DFT results

[HISS] MnCsF4 in #85, neutral vacancy on the manganese sublattice, 24-atom simulation cell: total magnetic moment per cell = 11 Bohr magnetons, highest spin moment of any atom = 3.422 Bohr magnetons
[r2SCAN] Ga7PAs6 in #8, neutral vacancy on the gallium sublattice (site 6 of 7), 42-atom simulation cell (remark: doubtful: the moment doesn't fit the electron count, so bands are partly filled on this k-mesh): total magnetic moment per cell = 0.501 Bohr magnetons, highest spin moment of any atom = 0.081 Bohr magnetons
[r2SCAN+D3(BJ)] RuSc2LiO6 in #14, neutral vacancy on the oxygen sublattice (site 2 of 3), 40-atom simulation cell (remark: not the ground state): total magnetic moment per cell = 10 Bohr magnetons, highest spin moment of any atom = 1.708 Bohr magnetons
[TASK] RhKCs2Cl6 in #225, barium substitutional on potassium, 1 out of 4: total magnetic moment per cell = 1 Bohr magnetons, highest spin moment of any atom = 0.262 Bohr magnetons
[r2SCAN+rVV10] Cs2Zn3S4 in Ibam, Ga substituting for Zn (site 2 of 2), 1 in 12: total magnetic moment per cell = 1 Bohr magnetons, highest spin moment of any atom = 0.257 Bohr magnetons
[WC] wolframite-type MoMgO4, phosphorus substitutional on oxygen (next to 1 Mg and 2 Mo), with 12.5% phosphorus: total magnetic moment per cell = 1 Bohr magnetons, highest spin moment of any atom = 0.629 Bohr magnetons
[GAM] ZnP2 in #33, tin substitutional on phosphorus (site 1 of 2), 1 out of 16 (remark: doubtful): total magnetic moment per cell = 0.107 Bohr magnetons, highest spin moment of any atom = 0.026 Bohr magnetons
[r2SCAN] Mg2NaRbP2 in #99, neutral vacancy on the phosphorus sublattice (site 1 of 2), 24-atom simulation cell (remark: doubtful): total magnetic moment per cell = 1 Bohr magnetons
[PBEsol+SOC] Be8PO7 in #9, dopant pair: middle: total magnetic moment per cell = 1.999 Bohr magnetons, highest spin moment of any atom = 0.326 Bohr magnetons, maximum absolute site-resolved orbital moment m_orb = 0.001 Bohr magnetons
[mBJ] InNH5OF4 in #2, neutral vacancy on the hydrogen sublattice (site 3 of 5), 24-atom simulation cell: total magnetic moment per cell = 1 Bohr magnetons, highest spin moment of any atom = 0.765 Bohr magnetons
[r2SCAN] Rb2SeCl6 in #225, neutral rubidium self-interstitial, 36-atom simulation cell: total magnetic moment per cell = 1 Bohr magnetons, highest spin moment of any atom = 0.419 Bohr magnetons
[r2SCAN+SOC] NbKO3 in #99, chromium substitutional on niobium, with 25% chromium: total magnetic moment per cell = 1 Bohr magnetons, highest spin moment of any atom = 1.058 Bohr magnetons, maximum absolute site-resolved orbital moment m_orb = 0.020 Bohr magnetons
[r2SCAN] UV2O6 in P-31m, Ga substituting for V, 1 in 6: total magnetic moment per cell = 10 Bohr magnetons, highest spin moment of any atom = 1.111 Bohr magnetons
[TPSS] wurtzite MgSe, neutral vacancy on the magnesium sublattice, 36-atom simulation cell: total magnetic moment per cell = 2 Bohr magnetons, highest spin moment of any atom = 0.247 Bohr magnetons
[optB86b-vdW] thortveitite-type Mn2P2O7, bismuth substitutional on manganese, 1 out of 8 (remark: not the ground state): total magnetic moment per cell = 36 Bohr magnetons, highest spin moment of any atom = 4.521 Bohr magnetons
[PBEsol] delafossite ScCuO2 in R-3m, Nb substituting for Sc, 1 in 7 (remark: doubtful): total magnetic moment per cell = 2 Bohr magnetons, highest spin moment of any atom = 1.110 Bohr magnetons
[r2SCAN] AlIn7P2Sb6 in #6, titanium substitutional on indium (site 3 of 7), 1 out of 14: total magnetic moment per cell = 0.929 Bohr magnetons, highest spin moment of any atom = 0.857 Bohr magnetons
[r2SCAN] GaCoCr2O6 in #146, nickel substitutional on cobalt, with 14.3% nickel: total magnetic moment per cell = 55 Bohr magnetons, highest spin moment of any atom = 2.496 Bohr magnetons
[AM05+U] BiMnNa in #129, tin substitutional on bismuth, 1 out of 8 (remark: doubtful): total magnetic moment per cell = 0.081 Bohr magnetons, highest spin moment of any atom = 4.337 Bohr magnetons
[r2SCAN+D3(BJ)-ATM] Al4CO4 in #36, bromine substitutional on oxygen (site 2 of 3), 1 out of 16: total magnetic moment per cell = 1 Bohr magnetons, highest spin moment of any atom = 0.098 Bohr magnetons
[HSE06] Mn3Nb2Ge in #166, neutral vacancy on the germanium sublattice, 24-atom simulation cell (remark: doubtful): total magnetic moment per cell = 34.85 Bohr magnetons
[PBEsol] Cd2MgSSe2 in #44, antimony substitutional on selenium, 1 out of 10: total magnetic moment per cell = 0.999 Bohr magnetons, highest spin moment of any atom = 0.256 Bohr magnetons
[rVV10] GeBi4Te7 in #164, erbium substitutional on bismuth (site 2 of 2), 1 out of 12 (remark: doubtful): total magnetic moment per cell = 2.79 Bohr magnetons, highest spin moment of any atom = 2.645 Bohr magnetons
[TASK] MoV2HfO10 in #31, titanium substitutional on vanadium (site 2 of 2), 1 out of 4 (remark: doubtful): total magnetic moment per cell = 1 Bohr magnetons